Calculated properties

The V(N)-Hᵢ complex in beta-N₄Si₃ (charge -3, Cs symmetry, local vibrational mode: the highest of 2, mainly a stretch of Si-H) was studied in HSE06 at r2SCAN's lattice, where its harmonic wavenumber equals 1768 cm-1.

The band of the symmetric C-H stretch of CH3 bonded to C (6 modes per cell) at the reacting site after the step O-H* + Mo(NtBu)2(NMe2)2 → O-Mo(NtBu)2(NMe2)* + HNMe2 on hydroxylated α-cristobalite SiO₂(101) (single silanols, 4.9 OH/nm²) (simulation cell of 1.6 nm²) was studied in r2SCAN+rVV10 (remark: such values missed their lab check in r2SCAN+rVV10; the product may have lower forms), where its harmonic wavenumber (intensity-weighted mean) equals 3017 cm-1, its anharmonic wavenumber (Morse estimate) equals 2889 cm-1 and its harmonic wavenumber with D in place of H equals 2167 cm-1.